Simulation summary

When Pd-doped Cu Σ5 (310)[001] symmetric tilt grain boundary (fcc) (one impurity atom per 0.81 nm²) is calculated with RPBE (remark: the same calculation in r2SCAN missed its lab check), the solute binding energy at the most stable site relative to a substitutional site in bulk Cu, negative if bound is -0.34 eV.